With hybrid DFT (HSE06), we obtain for a sodium–gold defect pair (Na_i–Au_Si) in c-Si (charge -1, spin 1/2, about C1 symmetry, nucleus: Si with 4 Si at 2.33 to 2.36 Å, 5.94 Å from the atom with the most spin) (remark: the isotropic part lacks core polarization) an isotropic part of the ²⁹Si hyperfine tensor of -22.6 MHz and an anisotropic HF interaction constant b for ²⁹Si (defined by A∥ = a + 2b) of -3.55 MHz.